{"compound": "Hf3NbC2N2(01-15) surface", "space_group": "R-3m", "method": "r2SCAN meta-GGA", "surface energy [J/m^2]": 2.14}
{"compound": "Gd5Ru2O12", "space_group": "C2/m", "method": "Boltzmann equation in r2SCAN", "fraction of the phonon thermal conductivity carried by interband tunneling at 300 K (r2SCAN BTE) [%]": 3.98, "average frequency-normalised phonon broadening at 300 K at the r2SCAN level [%]": 1.3}
{"compound": "Sr4Nb3O10", "space_group": "I4/mmm", "method": "r2SCAN meta-GGA", "shear modulus [GPa]": 78, "Young's modulus of elasticity [GPa]": 202}
{"compound": "Pt3Te2", "space_group": "Cmcm", "method": "r2SCAN+rVV10", "density [g/cc]": 14.05, "energy relative to the most stable decomposition products [meV per atom]": 308, "cohesive energy per atom [eV per atom]": 4.66, "density of states at the Fermi level [per eV per atom]": 0.56}
{"compound": "La2SnTe", "space_group": "C2/c", "method": "r2SCAN+rVV10", "B0 [GPa]": 52}
{"compound": "Cu2CdSiTeSe3", "space_group": "Cm", "method": "r2SCAN+rVV10", "a-axis lattice thermal conductivity at 300 K (r2SCAN, phonon BTE) [W m⁻¹ K⁻¹]": 3.49, "phonon thermal conductivity along b at 300 K from r²SCAN Boltzmann transport calculations [W m⁻¹ K⁻¹]": 3.39, "lattice thermal conductivity along [001] at 300 K obtained by solving the BTE with r2SCAN force constants [W m⁻¹ K⁻¹]": 3.08, "MFP below which phonons contribute 50% of κ_lat at 300 K (r²SCAN, BTE) [nm]": 137.8, "average lattice thermal conductivity κL at 300 K without isotope scattering (Boltzmann transport equation, r2SCAN) [W m⁻¹ K⁻¹]": 3.29, "relative weight of four-phonon processes in the scattering of heat-conducting phonons at 300 K (r2SCAN Boltzmann transport) [%]": 15.7}
{"compound": "teepleite (Na2[B(OH)4]Cl)", "method": "r2SCAN+rVV10", "E_form [eV per atom]": -1.74}
{"compound": "La3Au3Bi4", "space_group": "I-43d", "method": "HSE06 hybrid DFT", "magnetic moment per atom [μB/atom]": 0.00}